compound & symmetry & method & result \\
\hline
HfS2 & P63mc & HSE06 hybrid DFT & computed least direct gap 2.81 eV \\
Ca$_{8}$Mg$_{7}$Ni$_{2}$ & I4/mmm & r2SCAN meta-GGA & density 2.06 g/cm³; energy above competing phases 94 meV/atom; cohesive energy 2.24 eV/atom; states at Fermi level 0.89 per eV per atom \\
B$_{2}$O$_{2}$NH & Cc & HSE06 hybrid DFT & energy of formation -1.7 eV/atom \\
rubidium manganate (Rb$_{2}$MnO$_{4}$) & C2/m & r²SCAN+U & density 3.69 g/cm³; energy above competing phases 23 meV/atom \\
spinel cadmium chromite & - & DFT (PBE) & largest atomic moment 2.38 μB; magnetisation 0.00 T; lead of parallel spins over the best other order -14 meV per magnetic atom \\
MnNi$_{3}$N & Pm-3m & DFT (PBE) & volume 11 Å³/atom \\
MoCuSi2 & P4/nmm & r2SCAN meta-GGA & energy of formation -0.2 eV/atom \\
BiSi2BO4(BO3)2 & C2 & r2SCAN meta-GGA & energy of formation -2.5 eV/atom \\